Computed values

compound	case	functional	remark	log10 of the W(110)/Si3N4 uptake rate ratio at 150 °C	log10 of the W(110)/Si3N4 uptake rate ratio at 250 °C	log10 of the W(110)/Si3N4 uptake rate ratio at 350 °C
bare W(110) vs. amorphous Si3N4, NH2 and NH densities 4.3 and 4.3 nm⁻²	initial uptake of HfI4 after the inhibitor aniline (100 Pa; a layer with a one-molecule gap in each cell wherever it stays), precursor partial pressure 10 Pa	transition-state theory on r2SCAN+rVV10 (no better than guessing on published processes)	this method missed its lab check on sticking probabilities; first steps on ideal surfaces, not a film's selectivity; one patch of a glass that a learned potential made; the slab has a lower form; this approach missed its lab check on selectivity; uptake on Si3N4 may be too high; uptake on W(110) may be too high	0.0	0.0	0.0